Simulation summary

## FeCrSi₂ (space group P2₁), ε = +3% along [100], all other strain components zero
rSCAN results
electronic DOS in a window of about ±0.2 eV centered on the Fermi energy: 0.618 states/eV per atom
spin polarisation in the vicinity of the Fermi level: -44.56 %
maximum spin magnetic moment on a single atom: 1.128 Bohr magnetons

## Sc₃In₂Ga₃ (space group P6̄m2), +2% axial strain in the [0001] direction
PBEsol results
electronic DOS in a window of about ±0.2 eV centered on the Fermi energy: 0.846 states/eV per atom

## Pd₃Au₃Sn₂ (space group Pmm2)
SCAN results
electronic DOS in a window of about ±0.2 eV centered on the Fermi energy: 0.372 states/eV per atom

## WHfTe₄ (space group P3m1), at 4 GPa
rev-vdW-DF2 results
electronic DOS in a window of about ±0.2 eV centered on the Fermi energy: 0.365 states/eV per atom

## rock-salt tin arsenide (space group Fm3̄m), shear strain of +1.2% between the [110] and [001] directions
PBEsol results
remark: doubtful
electronic DOS in a window of about ±0.2 eV centered on the Fermi energy: 0.332 states/eV per atom

## PtCd₂ (space group Fm3̄m)
PBE results
electronic DOS in a window of about ±0.2 eV centered on the Fermi energy: 0.305 states/eV per atom
average band velocity magnitude at EF: 10.92 10⁵ m/s
VRH shear modulus G: 16.04 GPa
VRH Young's modulus: 45.33 GPa
elastic stiffness constant C11: 108.5 GPa
elastic stiffness constant C12: 76.44 GPa

## Co₂PtSi₆ (space group P3̄m1)
WC results
electronic DOS in a window of about ±0.2 eV centered on the Fermi energy: 0.248 states/eV per atom

## NbWS₂Se₂ (space group Cm)
LDA results
electronic DOS in a window of about ±0.2 eV centered on the Fermi energy: 0.504 states/eV per atom